Calculated properties

According to revTPSS, Nb$_{12}$Ga$_{6}$BC$_{5}$ (space group P$\bar{3}$1m, no. 162) (remark: doubtful: it includes the strain energy of another functional's geometry) has an energy of mixing from Nb2GaC and Nb2GaB in the P63/mmc structure of -7.831 meV/atom. At the DFT (r2SCAN) level, Nb$_{4}$Ga$_{2}$BC (space group P$\bar{3}$1m, no. 162) (remark: doubtful) shows an energy of mixing from Nb2GaC and Nb2GaB in the P63/mmc structure of -16.77 meV/atom.